{"compound": "Ti2CN", "space_group": "I4_1/amd", "system": "La diffusion by exchange with a vacancy, ordered-alloy cell, substitutional defect at Ti as a complex with a Ti monovacancy", "method": "optB86b-vdW on r2SCAN geometries", "remark": "the same calculation in r2SCAN missed its lab check; diffusion in real samples may be far faster", "Ea for diffusion, equilibrium cv, vs. bulk Ti [eV]": 9.59}
{"compound": "bare Ir(111)", "system": "band of the rock of CH3 bonded to Si (mixed with the antisymmetric Si-C stretch of CH3 bonded to Si; the 2nd highest in wavenumber of 3 such; 2 modes per cell) at the reacting site before the step SiMe3* → SiMe2* + Me* (earlier: SiMe3(NMe2) dissociates at its bond to NMe2), 1.0 nm² cell", "method": "rev-vdW-DF2", "remark": "not checked against measurements", "absolute IR intensity A per cell (E-field perpendicular to the surface) [km/mol]": 0.1}